Compound  Symmetry  Method  Result
Ca2Y3Mg2  Cmmm  r2SCAN meta-GGA  mean Bader charge (Ca) 0.89 e; mean Bader charge (Mg) -1.42 e
RbLuBeS3  Cmcm  r2SCAN meta-GGA  mean Bader charge (Rb) 0.84 e; mean Bader charge (Lu) 1.99 e; mean Bader charge (Be) 1.67 e; mean Bader charge (S) -1.50 e
monoclinic Bi2O(PO4)  C2/c, no. 15  r2SCAN meta-GGA  mean Bader charge (Bi) 1.73 e; mean Bader charge (P) 3.86 e; mean Bader charge (O) -1.46 e
tetragonal Mg2Pt4AlSi3  P-4m2, no. 115  r2SCAN meta-GGA  mean Bader charge (Mg) 1.66 e; mean Bader charge (Pt) -1.99 e; mean Bader charge (Al) 2.13 e; mean Bader charge (Si) 0.84 e
orthorhombic Hf2Co2In  Immm, no. 71  r2SCAN meta-GGA  mean Bader charge (Hf) 1.43 e; mean Bader charge (Co) -1.20 e; mean Bader charge (In) -0.46 e
tetragonal Nb2ZnIn  P4/mmm, no. 123  r2SCAN meta-GGA  mean Bader charge (Nb) 0.47 e; mean Bader charge (Zn) -0.47 e; mean Bader charge (In) -0.47 e
orthorhombic MgInBi  Pnma, no. 62  r2SCAN+rVV10  mean Bader charge (Mg) 1.48 e; mean Bader charge (In) 0.05 e; mean Bader charge (Bi) -1.53 e
K2Fe3(P2O7)2·2H2O  P21/c  r2SCAN+U  mean Bader charge (K) 0.89 e; mean Bader charge (Fe) 1.56 e; mean Bader charge (H) 0.63 e; mean Bader charge (P) 3.86 e; mean Bader charge (O) -1.53 e
orthorhombic Sr3Ga2GeSi  Imm2, no. 44  r2SCAN meta-GGA  mean Bader charge (Sr) 1.33 e; mean Bader charge (Ga) -0.55 e; mean Bader charge (Ge) -1.47 e; mean Bader charge (Si) -1.42 e
hexagonal LaPd4Ga6  P-6m2, no. 187  r2SCAN meta-GGA  mean Bader charge (La) 1.60 e; mean Bader charge (Pd) -0.87 e; mean Bader charge (Ga) 0.32 e
orthorhombic RbMnOSe  Pmmn, no. 59  r2SCAN meta-GGA  mean Bader charge (Rb) 0.78 e; mean Bader charge (Mn) 1.46 e; mean Bader charge (O) -1.35 e; mean Bader charge (Se) -0.90 e
tetragonal Cs2RbSn2I7  I4/mmm, no. 139  r2SCAN+rVV10  mean Bader charge (Cs) 0.85 e; mean Bader charge (Rb) 0.89 e; mean Bader charge (Sn) 0.96 e; mean Bader charge (I) -0.64 e